Q: What does r2SCAN+rVV10 give for the (001) surface of HfS3 [P2_1/m]?
A: The ionization potential is 6.24 eV.

Q: What does r2SCAN+rVV10 give for AgGeI3 [P3m1]?
A: The density is 5.30 g/cm³, the energy above competing phases is 58 meV/atom and the cohesive energy is 2.55 eV/atom.

Q: What does HSE06 hybrid DFT give for tetragonal Ruddlesden-Popper Sr3Hf2O7 [I4/mmm]?
A: The computed band gap is 5.27 eV.

Task: estimate the PBEsol result for TiN: the TiN(001) surface with 2 Cl and 1 H added, and 1 Ti removed, structure 6094ad.
Answer: energy from the start 0.32 eV

Task: estimate the HSE06 hybrid DFT result for GaSbO4 [P2/c].
Answer: computed least direct gap 3.34 eV

Q: What does r2SCAN+rVV10 give for TiO2 [I-42d]?
A: The net magnetic moment is 0.00 μB per atom.

Q: What does r2SCAN give for Cu-doped ZnTe (10^16.8 cm⁻³) grown at 600 °C with an anion share of 0.98 (remark: an upper limit)?
A: The log10 of the compensating charge per cm³ is 12.

Task: estimate the r2SCAN meta-GGA result for TiTa3B4 [Amm2].
Answer: volume 11.0 Å³ per atom